{"compound": "the reaction HI* → H* + I* on Ru/Si-terminated CsCl-type RuSi(110) precovered with 5.1 I per nm²", "system": "0.97 nm² cell", "method": "optB88-vdW//rev-vdW-DF2", "remark": "the same calculation in rev-vdW-DF2 missed its lab check on clean surfaces' barriers; the layer rearranges into a higher form than its reference, and a lower one may exist", "ETS − E(separately adsorbed products) [eV]": 0.61}